Computed values

When a C atom (bonded to O and 2 C) of intact adsorbed acetylacetone (enol) on (0001) face of hexagonal-phase La<sub>2</sub>O<sub>3</sub> after hydroxylation, with OH at an areal density of 10.0 nm⁻² (areal coverage of 0.83 per square nanometer) is calculated with r2SCAN ΔSCF on r2SCAN+rVV10 geometries (remark: its lab check passed, but had no case like this; one of several forms of this termination; the surface is metastable, as it has a lower form; at best metastable, as a reacted form is lower; a bond of the surface opens; a little less sure, as it converged slowly), the BE(C 1s) relative to E<sub>vac</sub> of the surface prior to adsorption (single-line experimental calibration) is 289.97 eV.
When a C atom (bonded to 3 H and C, and to Ru of the surface) of intact adsorbed Mo(NtBu)2(NMe2)2 on Ru(0001) surface with a 1/4 ML p(2×2) oxygen adlayer in hcp hollow sites (areal coverage of 0.57 per square nanometer) is calculated with PBEsol ΔSCF on r2SCAN+rVV10 geometries (remark: its lab check passed, but had no case like this), the C 1s core-level binding energy relative to E<sub>F</sub> (calibrated against one experimental peak) is 284.26 eV.
We ran r2SCAN ΔSCF on r2SCAN+rVV10 geometries on a C atom (in C5H2F6O2; bonded to H and 2 C) of reacted hexafluoroacetylacetone (enol) (inserted into a surface Ge-Si bond) on dimer-reconstructed Si<sub>0.5</sub>Ge<sub>0.5</sub>(100) bearing OH on Si and H on Ge in all dimers, in an alternating left-right pattern along the row (areal coverage of 0.82 per square nanometer) (remark: its lab check passed, but had no case like this; one random arrangement of the alloy; other products may be lower) and found that its BE(C 1s) relative to E<sub>vac</sub> of the surface prior to adsorption (single-line experimental calibration) is 288.99 eV.
When an added C atom (bonded to 1 Ta at 1.95 Å and 3 Hf at 2.19 to 2.37 Å; 2.2 Å into the monoclinic HfO2(001) from the electrode's outer plane) at C on O's site (2.2 Å into the monoclinic HfO2(001) from the electrode's outer plane) in a stack of TaN(001)/m-HfO<sub>2</sub>(001)/TaN(001) stack is calculated with r2SCAN ΔSCF (remark: atoms' shifts narrowly missed their lab check; one small model of the interface; the stack has a lower, rebuilt form; the oxide's binding energies are probably too high), the Fermi-level-referenced C 1s binding energy (calibrated with one measured line) is 281.72 eV.
When a C atom (bonded to 3 H and C; C-C 1.51 Å; one of 3 alike) of intact adsorbed Hf(OEt)4 on pristine Mo(110) (areal coverage of 0.65 per square nanometer) is calculated with PBEsol ΔSCF on r2SCAN+rVV10 geometries (remark: its lab check passed, but had no case like this; a charge-transfer final state, so the main line may lie higher), the C 1s core-level binding energy relative to E<sub>F</sub> (calibrated against one experimental peak) is 285.31 eV.
When a C atom (bonded to 2 H, C and S) of intact adsorbed EtSH on clean Cu<sub>2</sub>O(111) surface (areal coverage of 0.81 per square nanometer) is calculated with r2SCAN ΔSCF on r2SCAN+rVV10 geometries (remark: its lab check passed, but had no case like this; another termination may be more stable; the surface is metastable, as it has a lower form; less sure, as electrons probably drifted into a level that the hole pulls down), the BE(C 1s) relative to E<sub>vac</sub> of the surface prior to adsorption (single-line experimental calibration) is 290.87 eV.
When a C atom (in C9H17N2Zr; bonded to H, 2 C and Zr; one of 5 alike) of reacted ZrCp(NMe2)3 (split into C9H17N2Zr (on Al and N) and C2H6N (on Al)) on clean AlN(10-10) surface (areal coverage of 0.59 per square nanometer) is calculated with HSE06 ΔSCF on r2SCAN+rVV10 geometries (remark: its lab check passed, but had no case like this; other products may be lower), the BE(C 1s) relative to E<sub>vac</sub> of the surface prior to adsorption (single-line experimental calibration) is 290.26 eV.
When a C atom (in C8H19N2Si; bonded to 3 H and C; one of 6 alike) of reacted SiH2(NHtBu)2 (split into C8H19N2Si (on N and Si), H (on Si) and 2 × H (on N)) on bare (0001) face of beta-Si<sub>3</sub>N<sub>4</sub> (areal coverage of 0.67 per square nanometer) is calculated with HSE06 ΔSCF on r2SCAN+rVV10 geometries (remark: its lab check passed, but had no case like this; the surface is metastable, as it has a lower form; other products may be lower), the BE(C 1s) relative to E<sub>vac</sub> of the surface prior to adsorption (single-line experimental calibration) is 289.83 eV.